Calculated properties

We ran r²SCAN+rVV10 on Pd2Te3 in P-3m1 and found that its mean density of states in a window of roughly ±0.4 eV centred on EF is 0.495 states/eV per atom.
We ran PET-OMat-S (machine-learned potential) on neutral Vac_Fe in FeCo3 in I4/mmm (32-site supercell, μ_Co at the Co-rich limit) and found that its formation enthalpy is 2.03 eV.